Calculated properties

## ordered Mg<sub>0.75</sub>Cd<sub>0.25</sub>S (space group P-43m, #215)
GGA-PBEsol results
average volume per atom: 23 Å³/atom

## CsRb<sub>2</sub>I<sub>3</sub> (space group P-3m1, #164)
r2SCAN meta-GGA results
average volume per atom: 53 Å³/atom

## CsRbLi<sub>2</sub>Zn<sub>2</sub>O<sub>4</sub> (space group C222, #21), uniaxial [001] strain of -1%
r2SCAN meta-GGA results
average volume per atom: 15 Å³/atom

## LaAuGa6 (space group P4/mmm), at 15 GPa
r2SCAN+SOC results
average volume per atom: 17 Å³/atom